P21/c HfO2 with 6.25% of the cations replaced by Ba, charge-balanced by O vacancies at 3.12% site concentration, zero external stress, random alloy modelled by one Hf30Ba2O62 SQS
functional: LDA
remark: not checked against measurements
orientationally averaged ε∞: 4.91

amorphous Al2O3 with 7.2 OH per 100 Å² of surface, MoO2Cl2 adsorbed on a full inhibitor layer of ethanethiol (bound by EtSH + OH* → C2H5S* + H2O; 4.5 per nm²), less one molecule per cell,, simulation cell cross-section 1.11 nm²
functional: transition-state theory on optB88-vdW//r2SCAN+rVV10
remark: not checked against measurements; one patch of a glass that a learned potential made; the slab has a lower form; with estimated vibrations
Arrhenius activation energy for molecular desorption (400 °C): 1.13 eV
log10 of the molecular desorption rate constant in s⁻¹ at 250 °C: 7.2
log10 of the molecular desorption rate constant in s⁻¹ at 400 °C: 9.7
log10 of the molecular desorption rate constant in s⁻¹ at 550 °C: 11.2

gas-phase ligand exchange Ru(C2H5)Cp(CO)2 + Al(CH3)2Cl → RuCpCl(CO)2 + Al(C2H5)(CH3)2
functional: transition-state theory with Eckart tunneling on PW6B95-D3(BJ)//ωB97X-D3(BJ)
remark: not checked against measurements
log10 rate constant (cm3 molecule-1 s-1, 100 °C, high-P limit): -31.0
log10 rate constant (cm3 molecule-1 s-1, 200 °C, high-P limit): -27.8
log10 rate constant (cm3 molecule-1 s-1, 300 °C, high-P limit): -25.7
log10 rate constant (cm3 molecule-1 s-1, 400 °C, high-P limit): -24.2

[SiF6]²⁻ anion in water, singlet octahedral complex
functional: B3LYP-D4/C-PCM with no outer waters
Si–F bond length: 1.714 Å

Mo(110), with half a layer of O in threefold hollows (2×1), S atom (in F3S; bonded to 3 F, and to O of the surface) of reacted SF6 (split into F3S (on O) and 3 × F (on Mo)), coverage 0.89 per nm²
functional: RPBE ΔSCF on r2SCAN+rVV10 geometries
remark: its lab check passed, but had no case like this; other products may be lower
sulfur 2p3/2 electron binding energy below the Fermi level after calibration against a single experimental peak: 167.93 eV

Ge substituting for one Ni atom 4.0 Å beneath the (111) surface of ferromagnetic Ni
functional: RPBE on rescaled rev-vdW-DF2 geometries
remark: the same calculation in rev-vdW-DF2 missed its lab check on pure metals
substitution energy of Ge for Ni relative to solid Ge and ferromagnetic bulk Ni: -0.74 eV

amorphous mixed oxide of indium, gallium and zinc in the atomic proportions 5:1:6, In atom (bonded to 5 O; 3.37 Å from the defect) at an O vacancy (charge 0; the missing O was bonded to 3 In; nearest metals In at 1.3 Å, In at 2.2 Å, In at 3.0 Å, Zn at 3.3 Å and In at 3.3 Å)
functional: LAK on r2SCAN geometries
remark: such values missed their lab check, which had only other elements; a learned potential made the glass; includes a lasting rearrangement of the glass; the sign means little, as η is near 1
¹¹⁵In quadrupole coupling C_Q (eQV_zz/h): -145 MHz

V_O near the SiO2/Si(001) interface, 5.9 Å into the amorphous SiO2 from interface 1, total charge 0, reaction: Si-Si + HF → Si-F + H-Si
functional: HSE06
remark: one path at one site in one model; not checked against measurements
forward reaction barrier: 0.80 eV
activation energy of the reverse reaction: 2.69 eV
energy of reaction (final minus initial state): -1.89 eV

OSiO_ad → SiO_ad + O_ad on RhSi(011) (MnP-type, Si-terminated, axes b < a < c)
functional: rev-vdW-DF2
remark: not checked against measurements
surface reaction energy ΔE, each adsorbate in its own cell: 1.20 eV

coincidence interface of Cu(111) with Ta-terminated rock-salt TaN(111), commensurate 13:9 interface supercell, rotated 13.9°, TaN strained -2.3%/-2.3%
functional: RPBE
remark: not checked against measurements; an idealized interface; the partner has distorted
work of separation for cleavage within the Cu, with its interfacial layer left attached: 1.98 J/m2

antipolar Pbca phase of HfO2 with Al substituted on 6.25% of the cation sites and 1.56% of the O sites vacant for charge compensation, Hf30Al2O63 SQS supercell, one configuration, matched to the polar phase's (111) plane at 0% biaxial strain, own lowest-energy orientation
functional: r2SCAN+rVV10
effective coordination of Al atoms: 5.7
mean Al bond length: 1.961 Å
effective coordination of Hf atoms: 6.7
mean Hf bond length: 2.126 Å
effective coordination of O atoms: 3.4
mean O bond length: 2.113 Å

the reaction 5 Al(CH3CH(CH2)CH3)3(g) + 2 Co(CO)3(NO)(g) → Co2Al5(s) + 15 CH3C(CH2)CH3(g) + 6 CO(g) + 15/2 H2(g) + 2 NO(g)
functional: rev-vdW-DF2
remark: this method missed its lab check, putting depositions too far uphill
electronic energy change of the reaction, ΔE: 14.88 eV
Gibbs reaction energy at 200 °C, all gases at 1 bar each: -3.78 eV
Gibbs reaction energy at 300 °C, all gases at 1 bar each: -7.14 eV
Gibbs reaction energy at 400 °C, all gases at 1 bar each: -10.49 eV

La2Si2O7 glass, reaction Si-O + H2O → Si-OH + H-O of one molecule with one Si-O bond, local environment of one typical 1.59 Å bond: 4 O around the attacked Si, 1 Si and 2 La around the leaving O, whose remaining bonds make 95° and 119° with that bond
functional: transition-state theory on r2SCAN+rVV10
remark: not checked against measurements; a learned potential made the glass; other bonds change too; the attacked bond doesn't fully break; no tunnelling or back reaction
base-10 logarithm of the ZPE-inclusive rate prefactor in s⁻¹ at 25 °C: 14.6
base-10 logarithm of the ZPE-inclusive rate prefactor in s⁻¹ at 400 °C: 13.8
base-10 logarithm of the ZPE-inclusive rate prefactor in s⁻¹ at 900 °C: 13.5

amorphous mixed oxide of indium, gallium and zinc in the atomic proportions 4:1:1, O atom (bonded to 2 In and 2 Ga at 1.86 to 2.29 Å), defect-free, melt-quenched sample 1
functional: HSE06 on r2SCAN geometries
remark: such values missed their lab check; a learned potential made the glass
C_Q(¹⁷O): -2.50 MHz

gaseous Ni(O)H⁺, triplet, rearranged, cation of: hydridooxonickel
functional: ωB97M-V//ωB97X-D3(BJ)
remark: the singlet is spin-contaminated, so the true gap is probably about twice this
electronic energy of the singlet state with respect to the triplet state: 0.50 eV

AlN(0001) with every outermost Al singly capped (NH2:NH3 = 3:1), following NH2 → F ligand exchange at 1.0 nm⁻², 1.00 nm^2 surface supercell
functional: r2SCAN+rVV10
remark: from a provisional projection; the polar slab has an unscreened field
⟨ICOHP⟩ of F–Al bonds, added F bound to 1 Al: -6.92 eV
mean F-Al bond order (ICOBI) for added F bonded to 1 Al: 0.52